Calculated properties

At the r²SCAN+rVV10 level, Sr6IrPd (space group C2/m) shows a bulk layer spacing d of 6.36 Å and a minimum interlayer atom–atom distance of 4.36 Å.